Simulation summary

Calculations on a surface Co atom (bonded to 9 Co, and to Cl and W of the adsorbate; level with the adsorbate-free surface's top heavy atom; one of 3 alike) beside the adsorbed product of the step WCl5 → WCl4* + Cl* on uncovered (0001) face of cobalt (adsorbate coverage of 1.19 per nm²) with r²SCAN on r²SCAN+rVV10 geometries (remark: the program warned about the relaxation's electronic state; the product may have lower forms) yield a Co Bader charge (ground state) of 0.06 e, a Co Bader charge (core-hole state, incl. hole charge) of -0.04 e, a local spin moment ms(Co) in the ground state of 1.74 μ_B and a local spin moment ms(Co) with the core hole present of 0.44 μ_B.